Computed values

| crystal | symmetry | case | functional | result |
|---|---|---|---|---|
| CaCN2 | R-3m | (11-20) surface, 3.7 Å film | GGA-PBE | ionization potential (IP) 5.42 eV |
| AlBaHSi(11-20) surface | P3m1 | 4.3 Å slab | GGA-PBE | electron affinity χ 3.15 eV |